DFT results

LaScNi2Ga2 intermetallic (P-3m1) / r²SCAN+rVV10+SOC / density of states within about 0.4 eV of the Fermi level: 0.749 states/eV per atom
ScTa2Fe9 intermetallic (C2/m), Nb_Ta center, 1 in 6 / r2SCAN meta-GGA / density of states within about 0.4 eV of the Fermi level: 0.631 states/eV per atom / spin polarisation near the Fermi level: -4.85 % / net spin moment of the cell: 52.01 μB / largest spin moment on one atom: 2.472 μB
Ti13Mo13SiC25 (R3) / HISS / density of states within about 0.4 eV of the Fermi level: 0.054 states/eV per atom
BaTa5O8 (P4/m) / HISS / density of states within about 0.4 eV of the Fermi level: 0.117 states/eV per atom
Sc10Ag8TlCd intermetallic (I4/mmm) / DFT (PBEsol) / density of states within about 0.4 eV of the Fermi level: 1.006 states/eV per atom / energy of mixing from Sc5Ag4Cd and Sc5Ag4Tl in the P4/mmm structure: -3.127 meV/atom
ordered NbWS3.5Se0.5 (P1), I_S center (site 6 of 7), 1 in 28 / HSEsol / density of states within about 0.4 eV of the Fermi level: 0.317 states/eV per atom
MnNi6Ga intermetallic (P4/mmm), Cu_Ni center (next to 4 Mn and 8 Ni), 1 in 24 / r²SCAN+rVV10 / density of states within about 0.4 eV of the Fermi level: 0.626 states/eV per atom / spin polarisation near the Fermi level: -33.27 % / net spin moment of the cell: 25.48 μB / largest spin moment on one atom: 3.629 μB
Sc6NbO12 (R-3), neutral H interstitial, 38-atom cell / rev-vdW-DF2 / density of states within about 0.4 eV of the Fermi level: 0.496 states/eV per atom
yttrium manganese boride YMn2B2 (I4/mmm) / r2SCAN meta-GGA / density of states within about 0.4 eV of the Fermi level: 0.449 states/eV per atom / spin polarisation near the Fermi level: -18.12 % / largest spin moment on one atom: 2.207 μB
Sr3Ag9Zn2 intermetallic (Immm), Ca_Sr center (16-fold site), 16.7% Ca / DFT-LDA / density of states within about 0.4 eV of the Fermi level: 0.379 states/eV per atom
Ti9ZnIn2 intermetallic (P4/mmm), neutral V_In center, 24-atom cell / r²SCAN+D3(BJ)-ATM / density of states within about 0.4 eV of the Fermi level: 1.297 states/eV per atom
LaY3Pd12 intermetallic (P4/mmm), neutral La_Y center (site 1 of 2), 32-atom cell / r2SCAN meta-GGA / density of states within about 0.4 eV of the Fermi level: 0.374 states/eV per atom
molybdenum nitride MoN (P63/mmc), O_N center, 25% O / WC / density of states within about 0.4 eV of the Fermi level: 0.594 states/eV per atom
indium telluride In3Te4 (R-3m), Cd_In center (site 1 of 2), 1 in 12 / TM (remark: doubtful) / density of states within about 0.4 eV of the Fermi level: 0.233 states/eV per atom
Hf6Zn4InPb intermetallic (I4/mmm) / DFT-LDA / density of states within about 0.4 eV of the Fermi level: 0.738 states/eV per atom
YIrZn intermetallic (P31m), Gd_Y center, 1 in 9 / r2SCAN meta-GGA / density of states within about 0.4 eV of the Fermi level: 0.448 states/eV per atom / spin polarisation near the Fermi level: 1.94 % / net spin moment of the cell: 7.145 μB / largest spin moment on one atom: 7.076 μB
hafnium titanium nitride Hf6TiN7 (R-3), neutral V_N center (next to 6 Hf), 28-atom cell / r2SCAN meta-GGA / density of states within about 0.4 eV of the Fermi level: 0.344 states/eV per atom
Ir2Pt intermetallic (I4/mmm), Pd_Pt center, 1 in 9 / HSE06 hybrid DFT / density of states within about 0.4 eV of the Fermi level: 0.888 states/eV per atom
nickel indium tin sulfide Ni3InSnS2 (R-3m), neutral V_In center, 28-atom cell / HSE06 hybrid DFT / density of states within about 0.4 eV of the Fermi level: 0.315 states/eV per atom
silver copper chloride AgCu2Cl4 (P-42m) / r2SCAN meta-GGA / density of states within about 0.4 eV of the Fermi level: 0.639 states/eV per atom / spin polarisation near the Fermi level: -61.24 % / largest spin moment on one atom: 0.339 μB
tantalum molybdenum nitride Ta2MoN3 (P-6m2) / HSE06 hybrid DFT / density of states within about 0.4 eV of the Fermi level: 0.279 states/eV per atom
La2MnIr3 (R-3m), Ru substituting for Ir, 1 in 12 / DFT (PBEsol) / density of states within about 0.4 eV of the Fermi level: 0.729 states/eV per atom / spin polarisation near the Fermi level: -9.43 % / net spin moment of the cell: 10.95 μB / largest spin moment on one atom: 2.863 μB
TiIr2Al8 (Immm) / rVV10 (remark: doubtful: the average over energy may be far from the value at the Fermi level itself, and can even change the other way) / density of states within about 0.4 eV of the Fermi level: 0.346 states/eV per atom
BaMg9Al3 intermetallic (P-1), neutral V_Al center (next to 10 Mg), 26-atom cell / HSE06 hybrid DFT / density of states within about 0.4 eV of the Fermi level: 0.349 states/eV per atom